Simulation summary

Task: estimate the PBEsol ΔSCF on r2SCAN+rVV10 geometries result for a C atom (in CH3; bonded to 3 H, and to 2 Ru of the surface) of reacted SiMe3F (split into C2H6FSi (on Ru) and CH3 (on Ru)) on clean RuAl(110) (θ = 1.00 nm⁻²) (remark: its lab check passed, but had no case like this; other products may be lower).
Answer: EB(C 1s) (EF = 0, calibrated to one experimental line) 284.00 eV